Calculated properties

BaYAgSe3 in Cmcm, (130) surface, ending in Ag over BaSe by r2SCAN+rVV10 → vertical relaxation of surface silver (negative towards the centre of the slab) -0.28 angstrom
monoclinic Y5Ir2 in C2/c, no. 15, (001)-oriented surface, outermost layer YIr, subsurface Y by r2SCAN meta-GGA → vertical relaxation of surface yttrium (negative towards the centre of the slab) -0.14 angstrom, vertical relaxation of surface iridium (negative towards the centre of the slab) -0.29 angstrom
orthorhombic InS in Pnnm, no. 58, (110)-oriented surface, outermost layer S, subsurface S and In by r2SCAN meta-GGA → vertical relaxation of surface sulfur (negative towards the centre of the slab) -0.91 angstrom
monoclinic Ba2Bi2O2S3 in C2/m, no. 12, (010)-oriented surface, outermost layer Ba2Bi2O2S3, subsurface Ba2Bi2O2S3 by r2SCAN+rVV10 → vertical relaxation of surface bismuth (negative towards the centre of the slab) -0.17 angstrom, vertical relaxation of surface oxygen (negative towards the centre of the slab) 0.08 angstrom, vertical relaxation of surface barium (negative towards the centre of the slab) 0.04 angstrom
orthorhombic Sr3Mg4In4 in Immm, no. 71, (100)-oriented surface, outermost layer Sr3Mg4In4, subsurface Sr3Mg4In4 by r2SCAN meta-GGA → vertical relaxation of surface magnesium (negative towards the centre of the slab) -0.11 angstrom
YMg2Pt in Cmcm, (010) surface, ending in Y over 2 Mg by r2SCAN meta-GGA → vertical relaxation of surface yttrium (negative towards the centre of the slab) -0.07 angstrom
monoclinic Ca3Ag2In4 in C2/m, no. 12, (010)-oriented surface, outermost layer Ca3Ag2In4, subsurface Ca3Ag2In4 by r2SCAN meta-GGA → vertical relaxation of surface silver (negative towards the centre of the slab) -0.16 angstrom, vertical relaxation of surface indium (negative towards the centre of the slab) 0.17 angstrom
orthorhombic SrYCuSe2S in Cmcm, no. 63, (130)-oriented surface, outermost layer Cu, subsurface SrS by r2SCAN meta-GGA → vertical relaxation of surface copper (negative towards the centre of the slab) -0.56 angstrom
rhombohedral MnPt3Se8 in R-3m, no. 166, (0001)-oriented surface, outermost layer 4 Se, subsurface MnPt3 by r2SCAN+rVV10 → vertical relaxation of surface selenium (negative towards the centre of the slab) 0.01 angstrom
orthorhombic SnO in Cmce, no. 64, (110)-oriented surface, outermost layer O, subsurface Sn, pattern: 2 of 2 that end so by r2SCAN+rVV10 → vertical relaxation of surface oxygen (negative towards the centre of the slab) -0.18 angstrom
cubic W3Mo in Fm-3m, no. 225, (110)-oriented surface, outermost layer W3Mo, subsurface W3Mo by r2SCAN meta-GGA → vertical relaxation of surface tungsten (negative towards the centre of the slab) -0.09 angstrom, vertical relaxation of surface molybdenum (negative towards the centre of the slab) -0.06 angstrom
monoclinic Y2Fe2B2C in C2/m, no. 12, (001)-oriented surface, outermost layer Y, subsurface B by r2SCAN meta-GGA → vertical relaxation of surface yttrium (negative towards the centre of the slab) -0.08 angstrom
triclinic WSb2O6 in P-1, no. 2, (100)-oriented surface, outermost layer O, subsurface Sb by r2SCAN meta-GGA → vertical relaxation of surface oxygen (negative towards the centre of the slab) 0.24 angstrom
rhombohedral Ba2La2NiTe2O12 in R-3, no. 148, (01-12)-oriented surface, outermost layer LaO, subsurface O by r2SCAN+U → vertical relaxation of surface lanthanum (negative towards the centre of the slab) -0.16 angstrom, vertical relaxation of surface oxygen (negative towards the centre of the slab) -0.23 angstrom
orthorhombic Ca2Zn3Si in Fmmm, no. 69, (001)-oriented surface, outermost layer half a layer of Ca, subsurface 2 Zn by r2SCAN meta-GGA → vertical relaxation of surface calcium (negative towards the centre of the slab) -0.47 angstrom
hexagonal Zr5Ge3 in P6_3/mcm, no. 193, (10-10)-oriented surface, outermost layer Ge, subsurface Zr by r2SCAN meta-GGA → vertical relaxation of surface germanium (negative towards the centre of the slab) -0.01 angstrom
monoclinic BiScSe3 in P2_1/m, no. 11, (10-1)-oriented surface, outermost layer Se, subsurface Se and Sc by r2SCAN+rVV10 → vertical relaxation of surface selenium (negative towards the centre of the slab) 0.14 angstrom
zinc blende MgSe, (110)-oriented surface, outermost layer MgSe, subsurface MgSe by r2SCAN+rVV10 → vertical relaxation of surface magnesium (negative towards the centre of the slab) -0.41 angstrom, vertical relaxation of surface selenium (negative towards the centre of the slab) 0.14 angstrom
orthorhombic Y2WO6 in P2_12_12_1, no. 19, (001)-oriented surface, outermost layer O, subsurface O by r2SCAN meta-GGA → vertical relaxation of surface oxygen (negative towards the centre of the slab) 0.48 angstrom
rhombohedral Sr3GaRhO6 in R-3c, no. 167, (10-11)-oriented surface, outermost layer half a layer of Rh, subsurface O by r2SCAN meta-GGA → vertical relaxation of surface rhodium (negative towards the centre of the slab) -0.08 angstrom
triclinic CoSeO4·5H2O in P-1, no. 2, (011)-oriented surface, outermost layer O (out of OH2), subsurface 2 H (out of OH2) and H by r2SCAN+U+rVV10 → vertical relaxation of surface oxygen (negative towards the centre of the slab) -0.14 angstrom
YbMo2Al4 in I4/mmm, (101) surface, ending in half a plane of Yb over Mo by r2SCAN meta-GGA → vertical relaxation of surface ytterbium (negative towards the centre of the slab) -0.05 angstrom
orthorhombic MgNiIr in Imma, no. 74, (101)-oriented surface, outermost layer half a layer of Ni, subsurface Mg by r2SCAN meta-GGA → vertical relaxation of surface nickel (negative towards the centre of the slab) -0.04 angstrom
monoclinic Cs2GeSe3 in C2/m, no. 12, (001)-oriented surface, outermost layer half a layer of Se, subsurface CsGe by r2SCAN+rVV10 → vertical relaxation of surface selenium (negative towards the centre of the slab) -0.17 angstrom